Computed values

Calculations on Ti2CuB2 in Cmmm with r2SCAN yield a lattice parameter a of 3.007 Å, a b of 10.79 Å, a lattice parameter c of 3.315 Å, a ρ_calc of 5.582 g cm⁻³ and a mean NN distance of 2.087 Å.